DFT results

We ran r²SCAN on an O atom (bonded to 4 In; 2.86 Å from the defect) at interstitial H (charge -1; as H on metal; nearest metals In at 1.8 Å, Zn at 2.3 Å, Zn at 2.7 Å, Zn at 2.9 Å and Zn at 3.0 Å) in In-Zn-O in the amorphous phase (In:Zn at. ratio 1:1) (remark: such values missed their lab check; a learned potential made the glass; usually not the lowest form at this charge; includes a lasting rearrangement of the glass) and found that its oxygen-17 quadrupolar coupling C_Q is 1.35 MHz and its ηQ is 0.80.
We ran LAK on r2SCAN geometries on an O atom (bonded to 1 In, 1 Ga and 2 Zn; 3.68 Å from the defect) at interstitial H (charge +1; as a hydroxyl; nearest metals Zn at 2.2 Å, Zn at 2.4 Å, Zn at 2.7 Å, In at 2.7 Å and In at 2.9 Å) in amorphous InGaZnO₄ (remark: such values missed their lab check; a learned potential made the glass) and found that its oxygen-17 quadrupolar coupling C_Q is 1.12 MHz.
When an O atom (bonded to 1 In and 3 Ga; 3.17 Å from the defect) at an O vacancy (charge 0; the missing O was bonded to 3 In and 1 Ga; nearest metals Ga at 1.7 Å, In at 2.0 Å, In at 2.5 Å, In at 2.7 Å and In at 3.2 Å) in In-Ga-O in the amorphous phase (In:Ga at. ratio 1:1) is calculated with r²SCAN (remark: such values missed their lab check; a learned potential made the glass; it may ionize in a larger cell), the oxygen-17 quadrupolar coupling C_Q is -2.67 MHz and the ηQ is 0.83.
When an O atom (bonded to 1 Ga and 2 Zn at 1.84 to 1.93 Å) (the higher in coupling of 2 such) in non-crystalline In–Ga–Zn oxide with [In]:[Ga]:[Zn] = 1:1:2 (defect-free, quenched sample 5) is calculated with r²SCAN (remark: such values missed their lab check; a learned potential made the glass), the oxygen-17 quadrupolar coupling C_Q is 4.40 MHz and the ηQ is 0.42.
We ran LAK on r2SCAN geometries on an O atom (bonded to 1 In, 1 Ga and 1 Zn at 1.85 to 2.15 Å) in amorphous In-Ga-Zn oxide (In:Ga:Zn = 4:1:1) (defect-free, quenched sample 2) (remark: such values missed their lab check; a learned potential made the glass) and found that its oxygen-17 quadrupolar coupling C_Q is 4.31 MHz.
We ran r²SCAN on an O atom (bonded to 3 In; 3.33 Å from the defect) at an O vacancy holding one H (charge +1; as H on metal; the missing O was bonded to 3 In and 1 Ga; nearest metals Ga at 1.7 Å, In at 2.2 Å, In at 2.5 Å, Ga at 3.3 Å and In at 3.4 Å) in In-Ga-O in the amorphous phase (In:Ga at. ratio 3:1) (remark: such values missed their lab check; a learned potential made the glass) and found that its oxygen-17 quadrupolar coupling C_Q is 4.12 MHz and its ηQ is 0.85.
We ran HSE06 on r2SCAN geometries on an O atom (bonded to 2 In and 2 Zn; to 2 In and 1 Zn without the defect; 3.42 Å from the defect) at interstitial H (charge -1; as a hydroxyl; nearest metals Zn at 2.5 Å, Ga at 2.5 Å, Zn at 2.5 Å, In at 2.6 Å and In at 2.8 Å) in non-crystalline In–Ga–Zn oxide with [In]:[Ga]:[Zn] = 3:1:1 (remark: such values missed their lab check; a learned potential made the glass; it may ionize in a larger cell; metals trap two of the electrons, and in HSE06 such forms are almost never as stable as charge +1; includes a lasting rearrangement of the glass) and found that its oxygen-17 quadrupolar coupling C_Q is 3.71 MHz.
We ran HSE06 on r2SCAN geometries on an O atom (bonded to 4 Zn; 3.23 Å from the defect) at an O vacancy holding one H (charge -1; as H on metal; the missing O was bonded to 1 In, 2 Ga and 1 Zn; nearest metals Ga at 1.3 Å, In at 1.7 Å, Zn at 2.7 Å, Ga at 3.1 Å and Zn at 3.3 Å) in non-crystalline In–Ga–Zn oxide with [In]:[Ga]:[Zn] = 2:1:3 (remark: such values missed their lab check; a learned potential made the glass; metals trap two of the electrons, and in HSE06 such forms are almost never as stable as charge +1) and found that its oxygen-17 quadrupolar coupling C_Q is 2.57 MHz.
We ran HSE06 on r2SCAN geometries on an O atom (bonded to 1 In and 2 Ga; 3.30 Å from the defect) at an O vacancy (charge +2; the missing O was bonded to 1 In, 1 Ga and 1 Zn; nearest metals In at 2.4 Å, Zn at 2.4 Å, Ga at 3.2 Å, Ga at 3.3 Å and In at 3.4 Å) in non-crystalline In–Ga–Zn oxide with [In]:[Ga]:[Zn] = 1:3:2 (remark: such values missed their lab check; a learned potential made the glass; includes a lasting rearrangement of the glass) and found that its oxygen-17 quadrupolar coupling C_Q is 6.13 MHz.
When an O atom (bonded to 1 In and 3 Zn; 2.64 Å from the defect) at an O vacancy holding one H (charge -1; as H on metal; the missing O was bonded to 1 In and 3 Zn; nearest metals Zn at 2.0 Å, Zn at 2.1 Å, Zn at 2.4 Å, In at 2.5 Å and Zn at 3.1 Å) in amorphous In-Zn oxide (In:Zn = 1:3) is calculated with r²SCAN (remark: such values missed their lab check; a learned potential made the glass; it may ionize in a larger cell; metals trap two of the electrons, and in HSE06 such forms are almost never as stable as charge +1; includes a lasting rearrangement of the glass), the oxygen-17 quadrupolar coupling C_Q is 4.86 MHz and the ηQ is 0.44.
We ran r²SCAN on an O atom (bonded to 1 Ga and 3 Zn; 3.78 Å from the defect) at interstitial H (charge +1; as a hydroxyl; nearest metals Zn at 2.4 Å, Ga at 2.4 Å, Ga at 2.5 Å, Ga at 2.5 Å and Zn at 2.6 Å) in non-crystalline In–Ga–Zn oxide with [In]:[Ga]:[Zn] = 1:3:6 (remark: such values missed their lab check; a learned potential made the glass; includes a lasting rearrangement of the glass) and found that its oxygen-17 quadrupolar coupling C_Q is 2.76 MHz and its ηQ is 0.78.
We ran r2SCAN with semicore states on an O atom (bonded to 1 In and 3 Zn at 1.94 to 2.20 Å) (the higher in coupling of 2 such) in amorphous In-Ga-Zn oxide (In:Ga:Zn = 1:1:4) (defect-free, quenched sample 1) (remark: such values missed their lab check; a learned potential made the glass) and found that its oxygen-17 quadrupolar coupling C_Q is 2.62 MHz.
When an O atom (bonded to 4 In; 2.47 Å from the defect) at an O vacancy (charge +2; the missing O was bonded to 3 In; nearest metals In at 2.5 Å, In at 2.5 Å, In at 2.5 Å, In at 3.3 Å and Zn at 3.4 Å) in non-crystalline In–Ga–Zn oxide with [In]:[Ga]:[Zn] = 2:1:2 is calculated with r²SCAN (remark: such values missed their lab check; a learned potential made the glass; includes a lasting rearrangement of the glass), the oxygen-17 quadrupolar coupling C_Q is 2.79 MHz and the ηQ is 0.88.
When an O atom (bonded to 1 In, 2 Ga and 1 Zn at 1.88 to 2.48 Å) in non-crystalline In–Ga–Zn oxide with [In]:[Ga]:[Zn] = 2:1:1 (defect-free, quenched sample 6) is calculated with r2SCAN with semicore states (remark: such values missed their lab check; a learned potential made the glass), the oxygen-17 quadrupolar coupling C_Q is 2.75 MHz.
When an O atom (bonded to 1 In and 2 Zn; to 2 In and 2 Zn without the defect; 2.67 Å from the defect) at an O vacancy holding one H (charge +1; as H on metal; the missing O was bonded to 3 In and 1 Zn; nearest metals Zn at 1.7 Å, In at 2.2 Å, In at 2.5 Å, In at 2.6 Å and In at 3.4 Å) in non-crystalline In–Ga–Zn oxide with [In]:[Ga]:[Zn] = 3:1:2 is calculated with HSE06 on r2SCAN geometries (remark: such values missed their lab check; a learned potential made the glass; includes a lasting rearrangement of the glass; the sign means little, as η is near 1), the oxygen-17 quadrupolar coupling C_Q is -4.66 MHz.
When an O atom (neighbours In at 2.13 Å (which has 5 O), In at 2.15 Å (6 O), In at 2.51 Å (6 O), In at 2.54 Å (6 O); 1.97 Å from the defect) at an O vacancy (charge +2; the missing O was bonded to 4 In; nearest metals In at 2.0 Å, In at 2.4 Å, In at 2.5 Å, In at 2.7 Å and In at 3.2 Å) in amorphous In₂O₃ is calculated with HSE06 on r2SCAN geometries (remark: such values missed their lab check; a learned potential made the glass; includes a lasting rearrangement of the glass), the oxygen-17 quadrupolar coupling C_Q is -1.56 MHz and the ηQ is 0.88.
When an O atom (bonded to 1 In, 1 Ga and 2 Zn; 3.60 Å from the defect) at interstitial H (charge -1; as a hydroxyl; nearest metals In at 2.4 Å, In at 2.5 Å, Ga at 2.9 Å, Ga at 2.9 Å and In at 3.1 Å) in amorphous In-Ga-Zn oxide (In:Ga:Zn = 4:2:3) is calculated with HSE06 on r2SCAN geometries (remark: such values missed their lab check; a learned potential made the glass; it may ionize in a larger cell; metals trap two of the electrons, and in HSE06 such forms are almost never as stable as charge +1; includes a lasting rearrangement of the glass), the oxygen-17 quadrupolar coupling C_Q is -2.74 MHz.